Simulation summary

Task: estimate the LAK result for NaSbSeS in P2/m (remark: doubtful: it includes the strain energy of another functional's geometry).
Answer: mixing energy relative to NaSbSe₂ and NaSbS₂ in the R-3m structure 12.88 meV atom⁻¹